First-principles data

CaIn2O4 [Cmcm] by DFT (r2SCAN) -> highest phonon frequency 642 cm-1, highest longitudinal phonon frequency at gamma 642 cm-1, mean phonon frequency 309 cm-1, Debye temperature of the mean phonon frequency 592 K, widest phonon gap 0 cm-1, zero point energy 57.4 meV/atom
Mg2GeO4 [Pnma], holes by HSE06 + spin-orbit coupling -> Seebeck coefficient at 900 K (doping 1e+18 per cm³) 808 μV/K, Seebeck coefficient at 900 K (doping 1e+19 per cm³) 610 μV/K, Seebeck coefficient at 900 K (doping 1e+20 per cm³) 412 μV/K, Seebeck coefficient at 900 K (doping 1e+21 per cm³) 217 μV/K
Ba2Cu2NiF12 [P-1] by r²SCAN+U and HSE06 -> highest polar longitudinal frequency 574 cm-1
tetragonal Cu$_6$TaVS$_8$ [P-4m2, No. 115], electrons by HSE06 + spin-orbit coupling -> highest power factor over relaxation time (300 K) 5.6 ×10¹⁰ W/(m K² s), highest power factor over relaxation time (600 K) 12 ×10¹⁰ W/(m K² s), highest power factor over relaxation time (900 K) 14 ×10¹⁰ W/(m K² s)
orthorhombic TlCoUS$_3$ [Cmcm, No. 63], at 300 K by DFT (r2SCAN) -> lattice thermal conductivity within one 100 nm grain (a) 1.2 W/(m K), lattice thermal conductivity within one 100 nm grain (b) 0.19 W/(m K), lattice thermal conductivity within one 100 nm grain (c) 1.3 W/(m K)
triclinic Bi$_2$O$_2$(SO$_3$) [P1, No. 1] by DFT (r2SCAN) -> strongest Raman line 190 cm-1, strongest Raman line percent of area 17, strongest Raman line efficiency 340 ×10⁻⁹ per cm per sr, total Raman efficiency 2000 ×10⁻⁹ per cm per sr, mean electronic permittivity 5.10
rhombohedral La$_3$YS$_6$ [R-3, No. 148], holes by HSE06 + spin-orbit coupling -> Seebeck coefficient at 600 K (doping 1e+18 per cm³) 713 μV/K, Seebeck coefficient at 600 K (doping 1e+19 per cm³) 516 μV/K, Seebeck coefficient at 600 K (doping 1e+20 per cm³) 321 μV/K, Seebeck coefficient at 600 K (doping 1e+21 per cm³) 145 μV/K
BaCuAsS4 [I-4] by r²SCAN+rVV10 and r²SCAN -> largest longitudinal e 0.22 C/m², largest longitudinal d 7.3 pC/N, largest shear d 15.4 pC/N, size of hydrostatic d 0.0 pC/N, largest longitudinal g 74.7 mV m/N, largest thickness coupling k2 0.9 %